DFT results

r2SCAN run on a-Ti0.33(Si,Ge)0.67/Si0.5Ge0.5 (contact sample 2, dopant: P on Ge, plane 4, site 4, NN: 1 Ge, 3 Si) finished: volume added by the dopant = -1.68 Å³, energy left once the dopant is taken out = 0.00012 eV, volume change left once the dopant is taken out, in size = 0.024 Å³
HSE06 with spin–orbit coupling run on substitutional P on Ge site 3 (5 Ti and 2 Ge neighbors) in the film of the amorphous Ti0.50Ge0.50/Ge contact (sample 1) finished: segregation energy from the bulk = -1.29 eV, shift of the electron barrier = -0.056 eV